Calculated properties

Si(100)-(2×1) slab with one OH at the same end of every dimer in a row and one H at the opposite end, surface Si atom (bonded to 4 Si; 2.8 Å below the surface's top heavy atom; one of 8 alike) by r²SCAN+rVV10 → smallest bonded Si–Si distance 2.35 Å, largest bonded Si–Si distance 2.37 Å